Calculated properties

Within r2SCAN, Ba3Rh2O9 (R-3c, No. 167) is found to have a bulk modulus of 80 GPa.

Within r2SCAN, RaMgSi (P4/nmm, No. 129) is found to have a bulk modulus of 32 GPa.

Mn2InSbO6 (P1, No. 1) was studied in r2SCAN+U, where its bulk modulus equals 142 GPa.

Within r2SCAN, Mg4TiPd5 (Cmmm) is found to have a bulk modulus of 111 GPa.

Al2SnF8 (P2/c, No. 13) was studied in r2SCAN, where its bulk modulus equals 41 GPa.

sulphotsumoite (Bi3Te2S) was studied in r2SCAN+rVV10, where its bulk modulus equals 33 GPa.

La4FeGa3O12 (P-1, No. 2) was studied in r2SCAN, where its bulk modulus equals 178 GPa.

Sr3Rh3Zn (Cmcm, No. 63) was studied in r2SCAN+rVV10, where its bulk modulus equals 62 GPa.

Within r2SCAN, Ta3SbO9 (Pnma) is found to have a bulk modulus of 120 GPa.

Within r2SCAN, Ca6Sc2O9 (P-3m1, No. 164) is found to have a bulk modulus of 134 GPa.

Within r2SCAN, LuCu3O6 (C2/m, No. 12) is found to have a bulk modulus of 130 GPa.

TlScSiSeS3 (P21) was studied in r2SCAN, where its bulk modulus equals 30 GPa.

Cs2Mo3O10 (C2/c) was studied in r2SCAN, where its bulk modulus equals 21 GPa.

Within r2SCAN, Ag2Au7Al3O6 (C2/m) is found to have a bulk modulus of 167 GPa.

Within r2SCAN+rVV10, BaPtSe2 (Cmcm, No. 63) is found to have a bulk modulus of 40 GPa.

Within r2SCAN, Ti3N2 (R-3c, No. 167) is found to have a bulk modulus of 241 GPa.

Y2Mo2O7 (I41/a, No. 88) was studied in r2SCAN+U, where its bulk modulus equals 195 GPa.

CsPt5SbTe2 (Cmmm, No. 65) was studied in r2SCAN, where its bulk modulus equals 49 GPa.

Within r2SCAN, AuInO2 (Cmcm, No. 63) is found to have a bulk modulus of 133 GPa.

Na4Sn2Ge3O12 (R-3c, No. 167) was studied in r2SCAN, where its bulk modulus equals 110 GPa.

Zr11NbSn6 (P-31m, No. 162) was studied in r2SCAN, where its bulk modulus equals 116 GPa.

Within r2SCAN, Pt4CuAl (P2/m, No. 10) is found to have a bulk modulus of 226 GPa.

CsPaO3 (P63/mmc) was studied in r2SCAN, where its bulk modulus equals 104 GPa.

Within PBEsol, CaRh2Zn3 (P6/mmm, No. 191) is found to have a bulk modulus of 112 GPa.

KNbTeO6 (P41, No. 76) was studied in r2SCAN, where its bulk modulus equals 104 GPa.

Within r2SCAN, Na2GeSeS2 (Cmc21, No. 36) is found to have a bulk modulus of 26 GPa.

Ba4Nd2Cu5TaO14 (Pmm2, No. 25) was studied in r2SCAN, where its bulk modulus equals 109 GPa.

Within r2SCAN, Cu3Ta4O12 (Im-3) is found to have a bulk modulus of 225 GPa.

HfTa8Al (C2/m, No. 12) was studied in r2SCAN, where its bulk modulus equals 175 GPa.

Cs4NiPtAs4 (Pnnm) was studied in r2SCAN, where its bulk modulus equals 20 GPa.

SrMgGe (Pnma, No. 62) was studied in r2SCAN, where its bulk modulus equals 44 GPa.

MgHfGe3O9 (P-1, No. 2) was studied in r2SCAN, where its bulk modulus equals 211 GPa.